crystal	space group	case	functional	E_form [eV]
perovskite KNiF3	No. 221	neutral nickel vacancy, supercell size: 40 atoms, reference: pure elements	DFT (PBE)	2.54